Computed values

Ga2In3Sb5 [I-4m2]; MACE-MPA-0 (machine-learned potential); C44: 28.49 GPa; VRH Poisson's ratio: 0.301; calculated Vickers hardness (empirical relation): 3.076 GPa; isotropic aggregate VP: 3.633 km s⁻¹; shear sound speed (polycrystalline): 1.939 km s⁻¹; θD^el: 200.1 K